Simulation summary

Compound & System & Functional & Remark & Result \\
\hline
C at the Σ11 (113)[1-10] symmetric tilt grain boundary in fcc Rh & one solute atom per 0.84 nm² & r²SCAN & not checked against measurements & surface segregation energy from an interstitial site in bulk Rh, solute at its most stable site on either fracture surface (negative if bound) -1.13 eV \\
C at the coincidence interface of Rh(111) with β-Si3N4(0001) & one solute atom per 1.56 nm², matched at 25:3 surface cells, rotated by 30°, Si3N4 strained by 2% and 2% & r²SCAN & not checked against measurements; an idealized interface, with no sites tried inside the Si3N4; the host has moments that may be an artifact; includes a transfer of charge that parted faces wouldn't have & interstitial-solute segregation energy to the Si$_3$N$_4$ fracture surface from bulk rhodium (negative for favorable segregation) 0.41 eV \\
C at the coherent Rh(111)/Ru(0001) interface & 0.75 nm² of interface per solute atom, supercell with 1:1 surface cells, rotation angle 0°, in-plane strains in Ru of -0.6% and -0.6% & r²SCAN & not checked against measurements; an idealized interface, with no sites tried inside the Ru; the host has moments that may be an artifact; the conductor would break within itself first & free-surface segregation energy from an interstitial site in bulk Rh (negative if bound) (solute on the Ru fracture surface) -0.97 eV \\
C at the coincidence-site interface formed by Rh(111) and wurtzite-type AlN(000$\bar{1}$) with N termination & one solute per 0.75 nm² of interface, lattice-matched at 4:3 surface cells with a 30° twist, mismatch strain of -0.1% and -0.1% taken up by AlN & r²SCAN & not checked against measurements; an idealized interface, with no sites tried inside the AlN; includes a transfer of charge that parted faces wouldn't have & interstitial-solute segregation energy to the AlN fracture surface from bulk rhodium (negative for favorable segregation) -1.93 eV \\
H at the coincidence-site-lattice interface Rh(111)/bcc Ta(110) & 0.75 nm² of interface per solute atom, supercell with 6:5 surface cells, rotation angle 19.5°, in-plane strains in Ta of -0.4% and -2.4% & r²SCAN & not checked against measurements; an idealized interface, with no sites tried inside the Ta; the host has moments that may be an artifact; the conductor would break within itself first & free-surface segregation energy from an interstitial site in bulk Rh (negative if bound) (solute on the Ta fracture surface) -1.35 eV \\
C at the coincidence interface of Rh(111) with Ti-terminated TiN(111) & one solute atom per 1.00 nm², matched at 16:13 surface cells, rotated by 13.9°, TiN strained by -0.4% and -0.4% & r²SCAN & not checked against measurements; an idealized interface, with no sites tried inside the TiN; the conductor would break within itself first & interstitial-solute segregation energy to the TiN fracture surface from bulk rhodium (negative for favorable segregation) -0.99 eV \\
B at the coincidence interface of Rh(111) with Ta-terminated WC-type TaN(0001) & one solute atom per 1.00 nm², matched at 16:13 surface cells, rotated by 13.9°, TaN strained by 1.5% and 1.5% & r²SCAN & not checked against measurements; an idealized interface, with no sites tried inside the TaN; the host has moments that may be an artifact; the conductor would break within itself first & E$_{seg}$^FS, interstitial solute from bulk Rh to the Rh fracture surface (negative = bound) -0.33 eV \\
H at the CSL interface of Rh(111) with two graphene layers & 1 solute per 0.81 nm², 13:16 surface-cell coincidence, twist 13.9°, graphene strain -1.6% and -1.6% & r2SCAN+rVV10 & not checked against measurements; an idealized interface, with no sites tried inside the graphene; the host has moments that may be an artifact & E$_{seg}$^FS, interstitial solute from bulk Rh to the Rh fracture surface (negative = bound) -0.87 eV \\
Rh(111)/Si-terminated 3C-SiC(111) coincidence interface containing B & one solute per 0.75 nm² of interface, lattice-matched at 4:3 surface cells with a 30° twist, mismatch strain of 0.7% and 0.7% taken up by SiC & r²SCAN & not checked against measurements; an idealized interface, with no sites tried inside the SiC; a lower, rearranged form isn't counted; the conductor would break within itself first; includes a transfer of charge that parted faces wouldn't have & interstitial-solute segregation energy to the SiC fracture surface from bulk rhodium (negative for favorable segregation) -0.36 eV \\